Calculated properties

## sodium molybdenum oxide (Na3MoO4) in #31
the RPA on the spins' coupling (on r2SCAN+U's orbitals) results
energy of antiparallel relative to parallel spins in the random phase approximation: -1 meV per magnetic atom

## LaOPZn in #129
hybrid DFT (HSE06) results
calculated energy gap: 1.48 eV
observed: band gap = 1.5 eV (approximate)

## lithium lanthanum nickel oxide (LiLa4NiO8) in #65
r2SCAN+U results
calculated energy gap: 2.14 eV

## cesium copper oxide (CsCuO) in #63
DFT (r2SCAN) results
net magnetic moment μ: 0.00 μ_B/atom

## B2CTh in #166
DFT (r2SCAN) results
volumetric mass density: 8.89 g/cm3
decomposition energy (negative if stable): -6 meV atom⁻¹
cohesive energy Ec: 7.08 eV/atom
Fermi-level density of states: 0.17 per eV per atom

## calcium vanadium oxide (CaVO2) in #166
r2SCAN+U results
bulk elastic modulus: 148 GPa

## gallium tin telluride (Ga2SnTe) in #122
derived from the RPA on the volume (on r2SCAN's orbitals) results
mass density ρ within the random phase approximation (RPA): 5.42 g/cm3

## hexagonal GeSb4Te7
r2SCAN+rVV10 results
average volume per atom: 31.7 Å³ per atom

## gadolinium copper oxide (GdCuO2) in #166
r2SCAN+U results
volumetric mass density: 6.54 g/cm3
decomposition energy (negative if stable): 19 meV atom⁻¹

## brownmillerite Sr2In2O5 in Ima2
r2SCANh results
ΔEf: -2.36 eV/atom

## Zr-Cr-Mn compound ZrCrMn in #6, (021) facet
DFT (r2SCAN) results
specific surface energy: 2.07 J m⁻²

## scandium rhodium silicide (ScRh2Si2) in #139, (105) facet
DFT (r2SCAN) results
specific surface energy: 1.79 J m⁻²